Simulation summary

formula, system, functional, work function (7.5 per nm²) [eV], mean Bader charge per adsorbate (7.5 per nm²) [e]
NH₃/Rh(211), cell cross-section 1.07 nm^2, rev-vdW-DF2, 2.24, 0.01